Computed values

With r²SCAN on HSE06 geometries, we obtain for a pair made of a substitutional tungsten impurity at the indium site and interstitial fluorine in IGZO in P2/m, monoclinic (Ga and Zn ordered in rows, charge +1, spin 1/2, on the In site with 6 O at a mean 2.19 Å, about Cs symmetry, nucleus: In with 6 O at 2.14 to 2.24 Å, 3.31 Å from the atom with the most spin, mean of 2 alike) (remark: sensitive to the k-mesh) an e²Qq/h of ¹¹⁵In of 183 MHz and a spin-up minus spin-down electron count in the atom's Voronoi cell of 0.025 electrons.
With PBEsol on HSE06 geometries, we obtain for Mo on In's site next to Si on In's site in bixbyite In2O3 in Ia-3 (charge +2, spin 1, on the In site with 6 O at a mean 2.19 Å and the In site with 6 O at a mean 2.19 Å, about C1 symmetry, nucleus: In with 6 O at 2.13 to 2.29 Å, 3.34 Å from the atom with the most spin) an e²Qq/h of ¹¹⁵In of 118 MHz and a spin-up minus spin-down electron count in the atom's Voronoi cell of 0.019 electrons.